DFT results

We ran r2SCAN+rVV10 on the (11$\bar{2}$) facet of monoclinic C$_{3}$H$_{6}$N$_{7}$NaO$_{2}$ in C2/c (top layer H (out of Na$_{2}$H$_{6}$), then H$_{2}$O (out of CH$_{2}$NO$_{2}$), N (out of HN$_{2}$), N, C (out of CN$_{2}$), CN, 2 N (out of CN$_{2}$), HN (out of HN$_{2}$), CHNO$_{2}$ (out of CH$_{2}$NO$_{2}$) and Na$_{2}$H$_{6}$ and, on the other side, top layer H (out of CH$_{2}$NO$_{2}$), then N (out of HN$_{2}$), N, C (out of CN$_{2}$), CN, 2 N (out of CN$_{2}$), HN (out of HN$_{2}$), CNO (out of CH$_{2}$NO$_{2}$), Na$_{2}$H$_{5}$ (out of Na$_{2}$H$_{6}$), CH$_{2}$NO$_{2}$, HN$_{2}$, N, CN$_{2}$, CN, CN, CN$_{2}$, N, HN$_{2}$, CH$_{2}$NO$_{2}$ and Na$_{2}$H$_{6}$) and found that its mean surface energy is 0.27 J/m², its filled surface states above valence top is 0.44 eV and its mean tensile surface stress averaged over directions is 0.1 N/m.
We ran DFT (r2SCAN) on a dilute Ir impurity in α-tungsten monoboride (remark: it replaces W) and found that its heat of solution at saturation is 1.59 eV and its change of volume is 0.3 Å³ per solute atom.
We ran r2SCAN with HSE06 band edges on copper on the niobium site (Cu$_{\mathrm{Nb}}$) in monoclinic CuNb$_{3}$O$_{8}$ in P2$_{1}$/c (site 4e at 0.25 0.75 0.42) (remark: further charges may be stable) and found that its unpaired electrons (charge -3) is 1 and its unpaired electrons (charge -4) is 0.00.
When trigonal palladium thiophosphate in P$\bar{3}$m1 is calculated with r2SCAN+rVV10, the formation energy is -0.38 eV per atom.
When the (11-20) surface of Cu3VTe3Se in R3m (ending in half a plane of Cu2Te2 over CuVTeSe) is calculated with DFT (r2SCAN), the surface energy is 0.59 J/m².
We ran DFT (r2SCAN) on a neutral Si vacancy in Y2NiPt3Si4 in P-4m2 (site 1d at 0 0 0.5, Si-rich) and found that its formation energy is 1.20 eV.
We ran DFT (r2SCAN) on the (010) facet of anhydrite II (calcium sulphate) (top layer 2 O, then CaS, from the bulk band edges) and found that its electron affinity is 0.75 eV.
When the (001) facet of orthorhombic yttrium molybdate in Pba2 (top layer O, then Mo and O, from the bulk band edges) is calculated with hybrid DFT (HSE06), the electron affinity is 4.88 eV.